Computed values

HSE predicts that Cl adatom on a freestanding 1T-phase PtSe2 monolayer (remark: such sites, shapes and spins missed their lab check) has a total magnetic moment (spin only) in charge state +1 of 0.0 μB, a d_min(Cl–Se) in charge state +1 of 2.17 Å, a vertical height of Cl above the outermost atomic layer of the monolayer, charge state +1 of 2.03 Å, a q_Bader(Cl), charge state +1 of -0.29 e, a total magnetic moment (spin only) in charge state 0 of 1 μB and a d_min(Cl–Se) in charge state 0 of 2.35 Å.
HSE predicts that an O vacancy near the interface of amorphous La2O3 on amorphous HfO2 (3.5 Å into the amorphous La2O3 from interface 2, at a site bonded to 4 La) (remark: one site in one model) has a total spin magnetisation in charge state +1 of 1 μB, a closest La–La distance across the vacancy at charge +1 of 3.85 Å and a maximum Hirshfeld spin moment on a single atom (La), charge state +1 of 0.28 μB.